Calculated properties

Mg2Y2LuIn (space group P-3m1), -0.75% biaxial strain in the (0001) plane by r²SCAN → lowest zone-center optical phonon frequency (negative if imaginary) 77.47 cm-1